Simulation summary

compound	space group	system	theory	remark	mean biaxial stress (tension positive) [GPa]
cubic perovskite CsF3Hg	Pm-3m	(001) in-plane biaxial strain of +2.4%, no out-of-plane cell relaxation	RPBE	-	1.841
O2Si	C2	(001) in-plane biaxial strain of +2%, no out-of-plane cell relaxation	DFT-PBE	-	2.832
GeSi5N8	I-4	+2% biaxial strain in the (110) plane	DFT-r2SCAN	-	10.78
GeSe4Sn	P2/m	(100) in-plane biaxial strain of +3%, no out-of-plane cell relaxation	PBE+D3(BJ)	-	3.720
AlCu2Ni	P2/m	(001) in-plane biaxial strain of +1%, no out-of-plane cell relaxation	DFT-PBE	doubtful	3.539
Ge4Si	Imma	(001)-plane biaxial strain: -1.5%	DFT-PBEsol	-	-2.160
chalcopyrite AgGaSe2	I-42d	(001) in-plane biaxial strain of +4.5%, no out-of-plane cell relaxation	DFT-PBEsol	-	4.835
Ge2Sb2Te5	Cm	+3% biaxial strain in the (001) plane, other dimensions held	DFT-PBEsol	-	2.780
ZnCdO2	Cm	+2% biaxial strain in the (010) plane, other dimensions held	DFT-PBE	-	4.445
Sr2HfTiO6	I4/m	+2.4% biaxial strain in the (001) plane	DFT-PBEsol	-	7.092
AuAgTe4	P2/c	-3% biaxial strain in the (100) plane	PBE+D3(BJ)	-	-2.149
Cd2MgO4Zn	Cmc21	(010) in-plane biaxial strain of -3.6%, no out-of-plane cell relaxation	DFT-r2SCAN	-	-10.28
Sc4InN5	R-3m	-3% biaxial strain in the (0001) plane, other dimensions held	DFT-PBE	-	-16.87
HfO4Ti	P-421m	(110)-plane biaxial strain: -2.4%	DFT-PBE	-	-14.93
AlBaHSi	P3m1	(0001)-plane biaxial strain: -0.8%	DFT-PBE	-	-1.161
O8Sc2TaV	I-4	(001)-plane biaxial strain: +3%	DFT-r2SCAN	-	10.08
O5SnW	Pmn21	(010)-plane biaxial strain: -1.5%	DFT-r2SCAN	-	-6.762
AuPdSn8	C222	(001)-plane biaxial strain: -1.5%	DFT-PBEsol	-	-1.717
β-NaFeO2-type GeN2Zn	-	(001)-plane biaxial strain: -1.5%	DFT-PBEsol	doubtful	-6.246
Co2Fe3Ni	P4/mmm	(001)-plane biaxial strain: -2.4%	DFT-PBEsol	doubtful	-1.116
InN7Sc6	R-3m	(0001) in-plane biaxial strain of +4.5%, no out-of-plane cell relaxation	DFT-PBEsol	-	19.50
Ge3N8Si3	R3	(0001)-plane biaxial strain: -2.4%	DFT-PBE	-	-12.78
O5V2	P-1	(100) in-plane biaxial strain of +3%, no out-of-plane cell relaxation	PBE+D3(BJ)	-	8.302
AsIn2N	Pmn21	(001)-plane biaxial strain: +2.4%	PW91	-	2.945